| compound | space group | system | method | remark | result |
|---|---|---|---|---|---|
| ordered In0.8Ga0.2As(100) | I-4, no. 82 | 4.7 Å film | r²SCAN | - | ⟨dNN⟩ 2.584 Å; film thickness measured between the outermost atomic centers 3.947 Å; shortest interatomic contact 2.401 Å |
| CoPbO6At | P312 | (11-20) surface, 5.2 Å film | r²SCAN | - | ⟨dNN⟩ 1.872 Å; film thickness measured between the outermost atomic centers 4.171 Å; shortest interatomic contact 1.684 Å |
| CdZn2S3(010) | Cc, no. 9 | 5.9 Å film | r²SCAN | - | ⟨dNN⟩ 2.305 Å; film thickness measured between the outermost atomic centers 4.068 Å; shortest interatomic contact 2.245 Å |
| SbVO4 | P21/c | (001) surface, 7.7 Å film | GGA-PBEsol | not the ground state | ⟨dNN⟩ 1.862 Å; film thickness measured between the outermost atomic centers 6.469 Å; shortest interatomic contact 1.672 Å |
| Sc4STe5 | C2/m | (010) surface, 7.8 Å film | r²SCAN | - | ⟨dNN⟩ 2.714 Å; film thickness measured between the outermost atomic centers 7.897 Å; shortest interatomic contact 2.588 Å |
| RbKC2 | Pnma | (010) surface, 5.7 Å film | HSE | - | ⟨dNN⟩ 2.081 Å; film thickness measured between the outermost atomic centers 3.000 Å; shortest interatomic contact 1.256 Å |
| ordered GaP0.5Sb0.5(110) | I-42d, no. 122 | 4.1 Å film | HSE | - | ⟨dNN⟩ 2.380 Å; film thickness measured between the outermost atomic centers 2.999 Å; shortest interatomic contact 2.297 Å |
| BeZn2S3(010) | Imm2, no. 44 | 16.5 Å film | HSE | - | ⟨dNN⟩ 2.180 Å; film thickness measured between the outermost atomic centers 14.78 Å; shortest interatomic contact 2.079 Å |
| Nb3CN2(001) | Immm, no. 71 | 4.7 Å film | r²SCAN | - | ⟨dNN⟩ 2.144 Å; film thickness measured between the outermost atomic centers 3.049 Å; shortest interatomic contact 2.105 Å |
| SrPd2In(10-10) | P6_3/mmc, no. 194 | 7.9 Å film | r²SCAN | - | ⟨dNN⟩ 2.781 Å; film thickness measured between the outermost atomic centers 6.089 Å; shortest interatomic contact 2.671 Å |
| Zr2O | P-3m1 | (11-20) surface, 4.9 Å film | r²SCAN | - | ⟨dNN⟩ 2.143 Å; film thickness measured between the outermost atomic centers 3.103 Å; shortest interatomic contact 2.086 Å |
| Sc2IrAl(110) | P4/mmm, no. 123 | 11.6 Å film | r²SCAN | - | ⟨dNN⟩ 2.778 Å; film thickness measured between the outermost atomic centers 9.519 Å; shortest interatomic contact 2.635 Å |
| Ni2InSn2(100) | Pmmn, no. 59 | 8.8 Å film | r²SCAN | - | ⟨dNN⟩ 2.597 Å; film thickness measured between the outermost atomic centers 6.998 Å; shortest interatomic contact 2.487 Å |
| MnBiS2Br(100) | C2/m, no. 12 | 12.5 Å film | HSE | not the ground state | ⟨dNN⟩ 2.553 Å; film thickness measured between the outermost atomic centers 11.12 Å; shortest interatomic contact 2.465 Å |
| Pd8SnAs2(100) | P-1, no. 2 | 13.4 Å film | r²SCAN | - | ⟨dNN⟩ 2.497 Å; film thickness measured between the outermost atomic centers 12.32 Å; shortest interatomic contact 2.400 Å |
| Sc3Ta2NbC6(010) | C2/m, no. 12 | 14.3 Å film | r²SCAN | - | ⟨dNN⟩ 2.177 Å; film thickness measured between the outermost atomic centers 12.76 Å; shortest interatomic contact 2.041 Å |
| HfSnPtSe6 | R3, no. 146 | 2D sheet, 2 layers | r2SCAN+D3(BJ) | - | ⟨dNN⟩ 2.567 Å; thickness t measured between outermost atomic centres 9.237 Å; average interlayer spacing 6.199 Å |
| TaMoB(001) | Cmcm, no. 63 | 4.7 Å film | r²SCAN | - | ⟨dNN⟩ 2.145 Å; film thickness measured between the outermost atomic centers 3.042 Å; shortest interatomic contact 1.779 Å |
| TaIrSi(001) | Pnma, no. 62 | 14.5 Å film | r²SCAN | - | ⟨dNN⟩ 2.476 Å; film thickness measured between the outermost atomic centers 13.03 Å; shortest interatomic contact 2.366 Å |
| CrPd3Au | C2/c | (001) surface, 4.5 Å film | GGA-PBEsol | not the ground state | ⟨dNN⟩ 2.647 Å; film thickness measured between the outermost atomic centers 2.581 Å; shortest interatomic contact 2.597 Å |
| LaCrS3 | Pnma | (010) surface, 7.5 Å film | HSE | - | ⟨dNN⟩ 2.416 Å; film thickness measured between the outermost atomic centers 7.077 Å; shortest interatomic contact 2.282 Å |
| Mn8Si(110) | I4/mmm, no. 139 | 10.4 Å film | GGA-PBEsol | doubtful | ⟨dNN⟩ 2.381 Å; film thickness measured between the outermost atomic centers 8.918 Å; shortest interatomic contact 2.321 Å |
| Ga2BAs2Sb(100) | Imm2, no. 44 | 5.8 Å film | HSE | - | ⟨dNN⟩ 2.227 Å; film thickness measured between the outermost atomic centers 4.374 Å; shortest interatomic contact 2.020 Å |
| SrAg2GaS4(100) | I-42m, no. 121 | 6.7 Å film | r²SCAN | - | ⟨dNN⟩ 2.403 Å; film thickness measured between the outermost atomic centers 6.106 Å; shortest interatomic contact 2.254 Å |